Relaxed structures from a DFT study of interstitial O near the interface of amorphous Al2O3 on amorphous In3GaZn2O8

They can include metastable forms and reference structures, such as a clean host or a free molecule. Learned potentials proposed many of the starting structures, and made any amorphous part.

A periodic cell (Al52Ga10In30O159Zn20), relaxed in r2SCAN:
271
Lattice="11 0 0 0 11 0 0 0 26.1985" pbc="T T T"
O 0.365 10.042 0.226
O 7.556 9.45 0.264
In 8.271 3.499 0.408
O 5.559 7.138 0.646
In 2.577 3.722 0.657
Zn 6.969 0.22 0.832
Zn 3.655 0.313 0.806
O 9.246 5.171 1.019
Ga 5.748 5.244 1.06
In 3.49 7.434 1.124
In 9.412 9.091 1.101
O 6.005 3.176 1.169
O 1.339 7.707 1.185
O 3.87 5.198 1.431
In 0.112 6.006 1.453
Zn 0.069 2.414 1.64
O 9.203 2.23 1.733
O 3.294 9.65 1.758
O 3.314 2.027 1.926
Zn 1.361 9.706 1.973
O 1.055 3.971 2.294
O 5.856 0.105 2.432
O 9.448 7.481 2.432
O 0.88 0.78 2.568
O 8.858 10.518 2.573
Zn 8.468 5.718 2.721
In 5.348 2.114 2.807
O 6.54 5.613 2.767
O 3.954 7.241 3.19
Zn 4.13 5.175 3.429
Ga 10.336 0.093 3.501
Ga 2.351 1.538 3.477
Zn 8.878 2.729 3.551
O 0.571 6.506 3.643
O 0.244 9.434 3.634
In 4.292 9.442 3.593
O 7.174 1.96 3.952
O 9.448 4.505 4.029
Ga 10.191 7.73 4.144
O 4.718 3.517 4.213
O 6.168 8.913 4.205
In 7.269 10.694 4.155
O 3.55 0.361 4.279
In 0.65 4.428 4.339
Zn 2.318 7.116 4.303
O 10.058 1.494 4.61
In 6.418 6.878 4.574
O 2.659 5.285 4.831
O 1.778 2.575 4.887
O 8.539 7.127 5.035
O 2.953 8.71 5.231
Zn 1.186 9.485 5.37
In 6.317 2.873 5.637
O 8.834 10.153 5.585
O 6.846 4.992 5.689
O 10.844 8.107 5.918
O 6.329 0.483 5.977
Zn 4.298 0.506 6.051
In 8.956 5.003 6.072
In 3.152 3.893 6.195
O 0.108 4.84 6.331
O 5.178 6.953 6.288
In 9.167 1.038 6.471
Zn 1.184 1.584 6.512
O 4.513 2.377 6.614
O 8.149 2.951 6.733
In 8.861 8.415 6.873
O 1.213 10.656 6.85
Zn 0.386 6.573 7.077
In 3.89 8.261 7.141
Zn 5.865 5.49 7.325
O 10.63 1.938 7.535
O 4.286 10.309 7.613
O 2.118 2.846 7.72
O 9.363 6.439 7.666
O 1.79 7.767 7.869
In 6.418 10.763 7.996
O 4.168 4.733 8.072
O 7.166 8.755 8.054
Ga 0.93 9.476 8.2
O 8.347 0.551 8.366
In 3.986 2.562 8.699
In 7.777 2.776 8.831
O 10.173 9.175 8.783
O 5.941 1.725 8.876
O 6.832 4.816 8.909
In 0.384 3.04 9.077
Zn 8.624 5.611 9.257
O 4.359 8.066 9.267
O 9.446 3.859 9.668
Zn 2.292 7.525 9.815
O 1.789 9.674 9.833
In 3.92 10.135 9.856
O 3.231 1.103 9.998
In 4.833 5.2 10.049
In 6.557 8.22 10.004
In 9.284 0.078 10.137
O 6.032 10.277 10.215
Ga 10.161 8.063 10.33
O 10.838 1.382 10.392
O 1.856 3.736 10.364
O 8.507 7.217 10.408
O 0.537 6.92 10.595
Zn 1.468 0.453 10.654
O 4.638 3.249 10.705
O 7.953 1.662 10.84
Zn 5.962 1.608 10.876
O 3.207 6.317 11.049
O 6.007 6.483 11.154
O 9.858 9.531 11.505
Ga 3.009 2.737 11.553
In 9.233 2.957 11.794
In 1.44 5.313 11.797
O 3.695 9.541 12.002
Zn 7.879 6.389 12.12
O 2.092 1.284 12.316
O 10.832 4.04 12.345
In 4.472 7.489 12.289
O 7.927 4.527 12.517
O 5.266 1.261 12.635
O 6.272 8.583 12.554
Zn 5.484 10.36 12.689
O 2.895 4.084 12.823
O 9.984 1.416 13.252
Ga 9.908 8.988 13.287
O 8.691 7.584 13.476
Ga 0.797 1.445 13.564
O 0.614 8.422 13.74
In 2.453 9.514 13.669
O 0.895 5.699 13.972
O 3.416 7.582 14.021
Ga 5.823 2.13 14.122
Al 10.934 4.261 14.064
O 5.651 3.972 14.191
Al 7.514 4.25 14.211
Zn 3.807 4.545 14.347
O 7.641 2.445 14.395
In 7.089 8.488 14.529
O 0.918 2.927 14.647
O 6.158 10.357 14.577
O 1.283 10.995 14.599
O 9.382 9.95 14.803
O 9.408 4.54 14.894
Al 0.727 7.108 14.93
In 9.073 1.105 15.143
O 7.264 5.742 15.299
O 5.116 1.59 15.812
O 10.174 7.266 15.84
O 3.001 9.416 15.763
O 4.03 5.79 15.912
Al 8.963 5.95 15.898
Al 3.611 7.662 15.872
O 5.594 7.697 15.933
Al 5.946 0.036 16.147
O 2.982 3.549 16.235
O 1.889 6.887 16.208
Al 9.73 8.975 16.294
Al 1.75 10.563 16.301
Al 1.19 2.667 16.38
Al 5.766 5.867 16.36
O 7.607 0.466 16.59
O 10.349 2.096 16.573
O 8.034 8.534 16.603
Al 2.359 5.206 16.697
O 2.006 1.201 16.901
Al 4.517 2.899 16.895
O 0.232 9.743 16.976
O 0.655 4.28 17.065
O 5.75 4.176 17.159
Al 9.765 3.529 17.438
O 5.41 9.876 17.368
O 8.879 5.112 17.458
Al 6.496 8.313 17.468
O 8.021 2.862 17.866
O 6.62 6.409 17.938
O 3.816 7.787 17.868
Al 7.258 4.462 18.094
Al 7.686 1.196 18.167
O 2.522 10.335 18.278
O 4.228 2.09 18.422
Al 4.022 9.445 18.368
O 2.544 5.317 18.451
Al 2.596 1.219 18.692
Al 0.773 9.641 18.733
O 9.158 0.445 18.799
O 1.463 2.578 18.971
Al 2.698 6.977 18.968
Al 1.109 4.386 19.096
O 6.377 0.597 19.152
O 10.225 3.507 19.197
O 1.333 8.025 19.19
O 6.769 8.56 19.223
O 10.142 9.048 19.354
O 0.026 5.763 19.455
O 0.571 0.181 19.699
Al 10.95 1.932 19.737
Al 7.197 6.838 19.671
O 7.492 4.755 19.852
Al 10.656 7.436 19.949
Al 5.065 1.588 19.975
Al 9.423 5.046 19.994
O 9.252 1.257 20.081
O 8.902 6.805 20.06
O 4.499 9.396 20.153
Al 6.367 10.016 20.289
Al 9.524 10.383 20.306
O 3.37 0.921 20.378
O 3.424 6.802 20.561
O 5.923 6.423 20.864
O 5.91 2.871 20.968
O 1.83 4.363 20.951
O 7.971 10.16 21.05
Al 6.138 4.672 21.317
Al 4.808 7.801 21.299
O 5.574 0.405 21.402
O 0.494 1.919 21.436
Al 3.783 10.535 21.49
Al 0.891 0.179 21.607
O 2.071 9.861 21.592
O 9.844 4.623 21.661
Al 2.949 5.539 21.683
O 0.154 7.414 21.658
O 10.367 10.366 21.864
O 6.134 8.814 21.983
Al 1.437 3.14 22.16
O 4.366 4.599 22.224
Al 6.51 1.714 22.3
Al 1.691 8.168 22.427
Al 0.123 5.752 22.566
O 3.609 8.266 22.606
Al 7.551 9.563 22.647
O 8.17 2.288 22.717
O 7.181 4.862 22.832
O 1.896 6.324 22.859
Al 8.814 4.081 23.004
O 2.804 2.42 23.052
O 3.99 10.919 23.313
O 0.666 4.074 23.386
O 1.038 0.416 23.522
Al 4.17 3.427 23.544
O 8.919 8.847 23.529
Al 10.38 9.926 23.533
O 7.05 0.071 23.585
O 5.606 2.403 23.701
O 9.809 5.862 23.801
Al 2.679 0.87 23.94
O 0.723 8.784 23.902
O 4.976 6.405 24.118
Al 4.121 7.882 24.231
Al 8.515 1.447 24.272
Al 6.527 5.734 24.253
Al 5.424 10.774 24.358
Al 9.211 7.332 24.473
O 9.818 0.288 24.626
O 9.344 3.345 24.625
O 5.371 9.07 24.832
O 7.524 7.065 24.898
Al 0.063 3.844 25
O 4.02 3.383 25.324
Al 0.546 0.59 25.386
O 2.802 8.029 25.374
O 2.37 0.624 25.617
Al 5.695 2.571 25.609
O 6.581 4.565 25.581
O 7.462 1.76 25.679
Al 1.01 8.379 25.658
O 5.195 0.745 25.832
O 10.245 7.748 25.833
O 0.464 2.321 25.884
Al 6.526 8.188 25.854
O 1.018 4.945 26.001

A periodic cell (Al52Ga10In30O159Zn20, charge +1, net moment 1 μB), relaxed in r2SCAN:
271
Lattice="11 0 0 0 11 0 0 0 26.1985" pbc="T T T"
O 0.381 10.069 0.237
O 7.561 9.494 0.259
In 8.237 3.545 0.497
In 2.61 3.75 0.656
O 5.581 7.198 0.696
Zn 6.968 0.249 0.817
Zn 3.63 0.33 0.785
O 9.272 5.189 1.083
Ga 5.764 5.305 1.081
In 3.492 7.459 1.119
In 9.418 9.121 1.08
O 6.006 3.172 1.166
O 1.34 7.736 1.185
O 3.893 5.226 1.444
In 0.129 6.036 1.441
Zn 0.093 2.45 1.634
O 9.232 2.245 1.752
O 3.296 9.674 1.755
O 3.326 2.034 1.92
Zn 1.363 9.698 1.981
O 1.091 3.993 2.293
O 5.879 0.103 2.445
O 9.447 7.529 2.438
O 0.892 0.808 2.574
O 8.877 10.538 2.572
In 5.359 2.116 2.809
O 6.556 5.62 2.797
Zn 8.491 5.761 2.767
O 3.943 7.264 3.198
Zn 4.126 5.182 3.441
Ga 10.358 0.107 3.491
Ga 2.372 1.548 3.473
Zn 8.912 2.718 3.576
O 0.573 6.524 3.642
In 4.287 9.454 3.587
O 0.265 9.453 3.652
O 7.193 1.97 3.955
O 9.471 4.496 4.052
Ga 10.197 7.758 4.136
In 7.277 10.678 4.123
O 4.722 3.517 4.223
O 3.585 0.386 4.282
In 0.665 4.454 4.328
Zn 2.316 7.133 4.31
O 6.139 8.926 4.278
In 6.411 6.877 4.59
O 10.081 1.467 4.66
O 2.662 5.294 4.848
O 1.788 2.582 4.89
O 8.541 7.094 5.025
O 2.924 8.747 5.242
Zn 1.161 9.507 5.413
In 6.333 2.874 5.64
O 8.828 10.092 5.55
O 6.861 4.969 5.726
O 10.843 8.092 5.917
Zn 4.356 0.504 6.042
O 6.416 0.524 6.007
In 8.976 4.999 6.077
In 3.148 3.883 6.204
O 0.142 4.823 6.348
O 5.122 6.882 6.264
In 9.09 0.958 6.446
Zn 1.124 1.62 6.471
O 4.518 2.37 6.625
O 8.202 2.94 6.752
In 8.871 8.377 6.869
O 0.984 10.72 6.874
Zn 0.4 6.567 7.083
In 3.892 8.25 7.118
Zn 5.846 5.464 7.339
O 10.535 2.158 7.42
O 4.305 10.296 7.584
O 2.077 2.783 7.737
O 9.375 6.406 7.674
O 1.781 7.787 7.854
O 7.144 8.714 7.979
In 6.439 10.741 8.008
O 4.143 4.687 8.079
Ga 0.897 9.482 8.226
O 8.387 0.537 8.374
In 3.994 2.522 8.704
O 10.151 9.127 8.783
O 5.961 1.704 8.895
In 7.784 2.762 8.855
O 6.821 4.797 8.914
In 0.389 3.098 9.134
O 4.375 8.022 9.221
Zn 8.622 5.586 9.268
O 9.444 3.837 9.704
Zn 2.267 7.505 9.804
O 1.816 9.631 9.824
In 6.557 8.16 9.923
In 3.96 10.075 9.857
O 3.302 1.042 9.985
O 10.939 1.232 10.065
In 4.796 5.188 10.06
In 9.268 0.059 10.189
O 6.085 10.214 10.17
Ga 10.146 8.036 10.336
O 1.872 3.774 10.377
O 8.49 7.196 10.401
Zn 1.544 0.429 10.631
O 0.515 6.882 10.585
O 4.629 3.231 10.71
Zn 5.946 1.561 10.887
O 7.966 1.651 10.853
O 3.188 6.315 11.04
O 5.995 6.485 11.133
O 9.857 9.511 11.504
Ga 3.009 2.778 11.582
In 1.413 5.327 11.849
In 9.128 2.974 11.919
O 3.715 9.523 11.987
Zn 7.841 6.418 12.141
O 2.048 1.334 12.264
In 4.476 7.462 12.294
O 10.816 3.979 12.373
O 7.867 4.555 12.544
O 5.274 1.221 12.644
O 6.235 8.564 12.636
O 2.887 4.104 12.847
Zn 5.482 10.335 12.801
O 9.976 1.357 13.211
Ga 9.892 8.977 13.293
O 8.674 7.58 13.476
Ga 0.789 1.433 13.565
In 2.421 9.435 13.612
O 0.587 8.364 13.701
O 0.862 5.666 13.98
O 3.37 7.503 13.983
Ga 5.861 2.069 14.14
Al 10.906 4.229 14.106
O 5.642 3.909 14.205
Al 7.478 4.246 14.245
O 7.686 2.426 14.346
Zn 3.811 4.506 14.382
O 1.277 10.936 14.512
In 7.085 8.484 14.568
O 6.321 10.439 14.64
O 0.856 2.875 14.694
O 9.378 9.936 14.804
O 9.367 4.532 14.915
Al 0.698 7.083 14.93
In 9.092 1.083 15.167
O 7.218 5.735 15.309
O 3.01 9.38 15.677
O 5.218 1.58 15.844
O 10.152 7.25 15.829
Al 3.595 7.635 15.84
O 4.002 5.771 15.906
Al 8.917 5.961 15.911
O 5.566 7.689 15.919
O 2.948 3.523 16.244
O 1.873 6.886 16.196
Al 1.752 10.51 16.222
Al 6.1 0.069 16.251
Al 9.712 8.954 16.288
Al 5.726 5.86 16.385
Al 1.14 2.659 16.46
O 10.293 2.104 16.644
O 8.025 8.48 16.602
Al 2.319 5.193 16.683
O 7.779 0.431 16.751
O 1.901 1.131 16.837
Al 4.49 2.856 16.891
O 0.232 9.702 16.912
O 0.592 4.332 17.012
O 5.689 4.173 17.185
Al 9.704 3.583 17.435
O 5.443 9.857 17.355
O 8.813 5.152 17.475
Al 6.482 8.29 17.475
O 3.814 7.77 17.848
O 7.98 2.893 17.885
O 6.557 6.432 17.956
Al 7.184 4.457 18.146
O 2.529 10.255 18.16
Al 7.877 1.223 18.332
O 4.101 1.874 18.28
Al 4.039 9.43 18.32
O 2.509 5.314 18.434
Al 2.434 1.113 18.646
Al 0.793 9.628 18.648
O 1.377 2.596 18.791
Al 2.686 6.972 18.945
O 6.427 0.576 19.123
Al 1.078 4.391 19.088
O 10.157 3.526 19.206
O 1.31 8.022 19.166
O 6.803 8.59 19.227
O 10.132 9.124 19.286
O 9.298 0.905 19.354
O 0.755 0.227 19.54
O 0.018 5.781 19.459
Al 10.848 1.884 19.555
Al 7.214 6.86 19.675
Al 4.959 1.485 19.805
O 7.516 4.887 19.857
Al 10.658 7.476 19.927
Al 9.41 5.096 19.989
O 8.924 6.887 20.059
O 4.496 9.427 20.12
O 5.49 3.162 20.172
O 3.267 0.893 20.343
Al 6.357 10.04 20.277
Al 9.457 10.388 20.271
O 3.432 6.801 20.534
O 1.845 4.331 20.905
O 5.947 6.5 20.905
O 7.941 10.286 21.081
O 6.53 2.98 21.222
O 5.512 0.537 21.343
O 0.437 1.926 21.28
Al 4.794 7.835 21.276
Al 0.95 0.209 21.44
Al 6.184 4.777 21.366
Al 3.773 10.559 21.461
Al 2.969 5.508 21.638
O 0.155 7.457 21.642
O 2.075 9.846 21.561
O 9.832 4.677 21.659
O 10.399 10.442 21.745
O 6.11 8.894 21.942
Al 1.377 3.116 22.095
O 4.413 4.599 22.223
Al 6.593 1.587 22.437
Al 1.698 8.172 22.405
Al 0.119 5.781 22.534
O 3.61 8.248 22.604
Al 7.534 9.595 22.654
O 8.236 2.304 22.829
O 1.895 6.303 22.805
O 7.227 4.964 22.897
O 2.78 2.443 23.011
Al 8.839 4.158 23.037
O 0.629 4.05 23.35
O 3.966 10.92 23.282
O 1.009 0.445 23.446
Al 10.449 10.042 23.445
O 6.936 0.057 23.543
Al 4.172 3.421 23.531
O 8.964 8.939 23.48
O 5.601 2.392 23.725
O 9.833 5.914 23.799
Al 2.648 0.881 23.872
O 0.731 8.828 23.878
O 4.974 6.403 24.187
Al 4.108 7.872 24.232
Al 6.552 5.795 24.304
Al 8.7 1.651 24.4
Al 9.236 7.413 24.427
Al 5.365 10.764 24.364
O 9.861 0.342 24.638
O 9.376 3.42 24.704
O 5.336 9.073 24.847
O 7.543 7.162 24.877
Al 0.116 3.875 25.001
O 4.028 3.391 25.32
Al 0.57 0.605 25.394
O 2.787 8.03 25.37
O 2.382 0.611 25.555
Al 5.688 2.55 25.611
Al 1.006 8.413 25.639
O 7.488 1.793 25.696
O 6.631 4.659 25.657
O 5.199 0.74 25.848
O 10.252 7.782 25.82
O 0.507 2.342 25.883
Al 6.524 8.234 25.864
O 1.058 4.977 25.996

A periodic cell (Al52Ga10In30O159Zn20), relaxed in r2SCAN:
271
Lattice="11 0 0 0 11 0 0 0 26.1985" pbc="T T T"
O 0.313 10.062 0.208
O 7.53 9.472 0.253
In 8.227 3.512 0.396
In 2.544 3.742 0.648
O 5.534 7.168 0.633
Zn 6.917 0.233 0.803
Zn 3.587 0.33 0.765
O 9.214 5.171 1.023
O 5.965 3.179 1.147
Ga 5.723 5.275 1.05
In 3.453 7.453 1.111
In 9.384 9.098 1.08
O 1.296 7.73 1.162
O 3.846 5.214 1.421
In 0.076 6.024 1.416
Zn 0.034 2.415 1.627
O 9.166 2.23 1.71
O 3.261 9.672 1.743
O 3.284 2.025 1.913
Zn 1.324 9.71 1.958
O 1.029 3.972 2.27
O 5.844 0.104 2.432
O 9.439 7.485 2.416
O 0.854 0.785 2.566
O 8.852 10.505 2.585
Zn 8.45 5.719 2.727
In 5.327 2.114 2.794
O 6.514 5.628 2.764
O 3.925 7.26 3.171
Zn 4.125 5.183 3.424
Ga 10.322 0.085 3.517
Ga 2.334 1.532 3.474
Zn 8.863 2.721 3.535
O 0.566 6.505 3.621
O 0.245 9.434 3.644
In 4.278 9.451 3.572
O 7.155 1.961 3.944
O 9.435 4.497 4.024
Ga 10.193 7.73 4.127
O 4.707 3.517 4.209
O 6.147 8.919 4.219
In 7.264 10.694 4.153
O 3.542 0.364 4.282
In 0.645 4.43 4.318
Zn 2.307 7.117 4.301
O 10.036 1.497 4.612
In 6.417 6.884 4.583
O 2.656 5.283 4.828
O 1.767 2.571 4.889
O 8.541 7.126 5.023
O 2.946 8.71 5.235
Zn 1.181 9.487 5.387
In 6.313 2.872 5.634
O 8.842 10.158 5.586
O 6.852 4.989 5.689
O 10.849 8.092 5.91
O 6.344 0.484 5.991
Zn 4.311 0.492 6.051
In 8.96 4.986 6.072
In 3.142 3.882 6.195
O 0.112 4.84 6.312
O 5.157 6.922 6.281
In 9.161 1.039 6.485
Zn 1.176 1.588 6.528
O 4.513 2.367 6.618
O 8.13 2.946 6.758
In 8.882 8.404 6.858
O 1.183 10.655 6.875
Zn 0.392 6.562 7.075
In 3.887 8.248 7.136
Zn 5.867 5.471 7.327
O 10.615 1.986 7.526
O 4.3 10.292 7.617
O 2.121 2.839 7.743
O 9.366 6.42 7.668
O 1.787 7.752 7.885
O 7.169 8.73 8.001
In 6.435 10.751 8.007
O 4.173 4.711 8.079
Ga 0.934 9.465 8.228
O 8.363 0.546 8.397
In 3.999 2.539 8.704
O 10.179 9.148 8.803
O 5.952 1.708 8.92
In 7.787 2.768 8.863
O 6.833 4.817 8.926
In 0.38 3.023 9.107
Zn 8.641 5.594 9.266
O 4.377 8.02 9.251
O 9.447 3.849 9.731
Zn 2.279 7.495 9.832
In 6.566 8.158 9.929
O 1.813 9.646 9.853
In 3.952 10.104 9.868
O 3.255 1.072 9.996
In 4.817 5.205 10.053
In 9.272 0.071 10.186
O 6.075 10.205 10.201
O 10.855 1.347 10.397
O 1.815 3.748 10.412
O 8.507 7.193 10.428
Ga 10.16 8.047 10.351
O 0.53 6.901 10.643
Zn 1.497 0.439 10.668
O 4.626 3.248 10.721
Zn 5.957 1.628 10.919
O 7.959 1.673 10.891
O 3.202 6.303 11.069
O 6.023 6.479 11.168
O 9.855 9.511 11.53
Ga 2.995 2.763 11.569
In 9.244 2.945 11.88
In 1.419 5.31 11.879
O 3.742 9.524 12.001
Zn 7.88 6.381 12.164
O 2.108 1.301 12.321
In 4.496 7.467 12.303
O 10.829 4.018 12.491
O 5.316 1.224 12.682
O 7.996 4.541 12.672
O 6.258 8.567 12.68
Zn 5.531 10.341 12.768
O 2.9 4.086 12.856
O 10.023 1.389 13.307
Ga 9.927 8.956 13.307
O 8.709 7.557 13.518
Ga 0.845 1.443 13.607
In 2.462 9.462 13.632
O 0.628 8.372 13.737
O 3.4 7.526 14.002
O 0.918 5.658 14.066
Ga 5.901 2.021 14.205
Al 10.965 4.219 14.223
O 5.67 3.873 14.254
Al 7.487 4.198 14.32
Zn 3.835 4.458 14.389
O 7.71 2.408 14.481
In 7.145 8.531 14.584
O 1.323 10.943 14.562
O 6.362 10.479 14.666
O 0.944 2.866 14.76
O 9.397 9.915 14.824
Al 0.761 7.1 14.971
In 9.163 1.073 15.224
O 9.501 4.448 15.224
O 7.296 5.673 15.399
O 3.084 9.393 15.706
Al 3.654 7.645 15.842
O 5.253 1.577 15.934
O 4.054 5.778 15.895
O 10.222 7.263 15.884
O 5.635 7.683 15.928
Al 8.968 6.001 16.023
O 1.939 6.912 16.239
Al 6.155 0.073 16.294
O 3.023 3.537 16.274
Al 9.769 8.968 16.317
Al 1.841 10.534 16.25
Al 5.763 5.862 16.412
Al 1.242 2.647 16.526
O 8.088 8.443 16.636
O 10.4 2.059 16.715
Al 2.387 5.207 16.684
O 7.838 0.41 16.796
O 2.083 1.148 16.861
O 0.29 9.748 16.917
Al 4.549 2.881 16.953
O 0.671 4.342 17.025
O 5.727 4.199 17.243
Al 9.768 3.631 17.302
O 5.499 9.855 17.38
Al 6.532 8.272 17.496
O 8.901 5.228 17.627
O 8.029 2.938 17.817
O 3.887 7.759 17.863
O 6.597 6.426 17.992
Al 7.248 4.515 18.149
O 2.6 10.275 18.198
Al 7.908 1.273 18.338
Al 4.092 9.42 18.336
O 4.197 2.056 18.447
O 2.572 5.312 18.442
Al 0.842 9.669 18.645
Al 2.544 1.151 18.699
O 1.433 2.597 18.764
Al 2.722 6.976 18.926
O 10.204 3.509 19.135
Al 1.113 4.389 19.054
O 1.352 8.04 19.085
O 6.452 0.654 19.15
O 6.77 8.58 19.242
O 10.176 9.123 19.274
O 9.317 0.899 19.351
O 0.043 5.786 19.404
O 0.796 0.245 19.53
Al 10.876 1.869 19.49
Al 7.098 6.865 19.804
O 7.493 4.844 19.905
Al 9.447 5.009 19.895
O 9.006 6.868 19.897
Al 10.793 7.488 19.87
Al 5.058 1.598 19.959
O 4.482 9.406 20.136
Al 6.337 10.037 20.282
Al 9.437 10.364 20.256
O 3.32 0.941 20.395
O 3.276 6.866 20.587
O 5.707 6.377 20.819
O 1.792 4.339 20.892
O 5.886 2.886 20.96
O 7.923 10.272 21.058
O 0.408 1.925 21.243
O 8.255 7.251 21.15
Al 6.057 4.679 21.342
Al 4.727 7.816 21.304
Al 0.92 0.213 21.444
O 5.528 0.417 21.369
O 2.054 9.854 21.537
Al 3.761 10.549 21.467
O 9.802 4.687 21.598
O 0.162 7.447 21.592
Al 2.881 5.527 21.661
O 10.38 10.421 21.724
O 6.088 8.826 21.962
Al 1.331 3.111 22.077
O 4.29 4.59 22.225
Al 6.478 1.709 22.297
Al 1.68 8.171 22.401
Al 0.07 5.775 22.519
O 3.565 8.281 22.623
Al 7.53 9.553 22.619
O 8.135 2.32 22.679
O 7.118 4.871 22.835
O 1.831 6.306 22.849
O 2.711 2.418 23.007
Al 8.779 4.143 22.961
O 0.576 4.046 23.32
O 3.946 10.93 23.286
O 0.971 0.426 23.424
Al 10.415 10.025 23.428
O 6.993 0.085 23.542
Al 4.089 3.405 23.522
O 8.942 8.937 23.499
O 5.543 2.4 23.682
O 9.77 5.89 23.761
Al 2.605 0.858 23.877
O 0.701 8.816 23.858
O 4.94 6.425 24.115
Al 8.503 1.517 24.246
Al 6.497 5.768 24.246
Al 4.089 7.9 24.239
Al 5.383 10.793 24.332
Al 9.193 7.392 24.401
O 9.796 0.344 24.57
O 9.294 3.375 24.596
O 7.499 7.124 24.838
O 5.331 9.096 24.827
Al 0.027 3.851 24.961
O 3.965 3.377 25.305
Al 0.487 0.609 25.368
O 2.76 8.045 25.365
O 2.307 0.609 25.555
O 7.419 1.783 25.643
Al 5.644 2.573 25.59
O 6.555 4.615 25.589
Al 0.965 8.403 25.623
O 5.152 0.751 25.821
O 10.213 7.756 25.796
Al 6.5 8.215 25.834
O 0.421 2.334 25.863
O 0.983 4.951 25.965
